dangling bond on a silicon atom with two Si and one O nearest neighbors, in the vicinity of the HfO₂/Si(001) interface, 0.6 Å into the Si from interface 2, the lower (001) face of Si against HfO2, total charge 0, reaction: among the atoms of Si• + HF, a step that breaks Hf-F and O-Hf and forms Si-F; r2SCAN+rVV10 + transition-state theory with a kT/h prefactor (remark: one path at one site in one model; a more direct path may be much lower; the reactants have a lower arrangement; not checked against measurements); log10 of the forward rate per second at 125 °C 6.2; log10 of the forward rate per second at 400 °C 9.2